First-principles data

TM predicts that a neutral As vacancy (site 5 of 7) in InGa5AlAs7 (R3m) (42-atom cell, from the pure elements) (remark: doubtful: it includes the strain energy of another functional's geometry) has a formation energy of 1.69 eV.
DFT (r2SCAN) gives a neutral Al-on-Ga antisite in CoGa4Al (I4/mcm) (24-atom cell, from the pure elements) a formation energy of -0.17 eV.